Simulation summary

VPd3, (111) film, about 11 Å thick, with Pt for the outermost Pd by DFT (PBEsol) => E_vac − E_F 5.3 eV